DFT results

According to PBE+D3(BJ), the point defect Bi_Se (site 3 of 5) in Ti₂ZrSSe₅ [P3m1, no. 156] (with 20% bismuth) has an electronic density of states near the Fermi level (within about 0.4 eV) of 0.384 states/eV per atom.
According to PBE, AgInS₂ [P3m1, no. 156] has an electronic density of states near the Fermi level (within about 0.4 eV) of 0.164 states/eV per atom.